Calculated properties

2H-SiC (space group P63mc)
functional: HSE06@PBE
calculated minimum direct band gap: 5.063 eV
observed: SiC (cubic, F-43m): smallest direct gap 6.0 eV (300 K)

(010) AsSZn surface (space group Pnma), 7.4 Å thick layer
functional: SevenNet-0 (machine-learned potential)
γ_surf: 0.31 J m-2